AM05 predicts that AgAu₃C₄N₄S₄ [P1] (remark: doubtful: it includes the strain energy of another functional's geometry) has an energy of mixing from AgCNS and AuCNS in the C2/c structure of 1.165 meV/atom.